DFT results

Sc2GeS (space group P6_3/mmc, hexagonal)
functional: HISS
cell volume per atom: 19.8 Å³ per atom

Na2InAlSe4 (space group I-4), on the lattice of Ag2InAlSe4
functional: HSE06
theoretical direct gap Eg,dir: 3.356 eV

LaIr2B2N (space group I4/mmm, tetragonal), +1.6% uniaxial strain along [001], other dimensions held
functional: PBEsol
lowest zone-centre optic mode frequency (negative when imaginary): 101.6 cm^-1

CsKS (space group P42/mmc)
functional: PBEsol
bulk modulus B: 17 GPa

SrBi2Ga2O7 (space group R32)
functional: MACE-MPA-0 (machine-learned potential)
lowest zone-centre optic mode frequency (negative when imaginary): -93.58 cm^-1

10H-SiC (space group P3m1), +1% biaxial strain in the (10-10) plane
functional: HSE06
theoretical direct gap Eg,dir: 4.089 eV
experiment: unstrained SiC (cubic, F-43m): smallest direct gap = 6.0 eV (300 K)

InGaS2 (space group P3m1)
functional: TASK
harmonic mean of the directional hole effective masses: 0.507 m₀

zincblende indium phosphide
functional: PET-MAD-S 1.6 (machine-learned potential)
directionally averaged lattice thermal conductivity κL at 300 K: 74.83 W/mK
average lattice thermal conductivity of the isotopically pure crystal at 300 K: 75.60 W/mK
experiment: thermal conductivity = 0.68 W/(cm K), or 68 W/(m K) (300 K, n-type)

Ti3Se2S4 (space group C2/m, monoclinic), at 2 GPa
functional: r2SCAN+D3(BJ)
length of lattice vector a: 5.921 angstrom
b: 10.25 angstrom
c lattice constant: 5.654 angstrom
density: 4.158 g/cm³
mean nearest-neighbour (NN) spacing: 2.424 angstrom
shortest bond length from Se to its first coordination sphere: 2.516 angstrom

ordered SnSe1.5S0.5 (space group Fmm2, orthorhombic)
functional: vdW-DF-C09
remark: without LO-TO splitting
highest-frequency Γ mode without LO–TO splitting: 326 cm^-1

ordered Sn0.5Ge0.25Si0.25 (space group R3m, rhombohedral), +3% biaxial strain in the (0001) plane
functional: LDA
cell volume per atom: 28.6 Å³ per atom

Ba3ZrSn2O9 (space group P-3m1, trigonal)
functional: PBEsol
ε(0): 26.0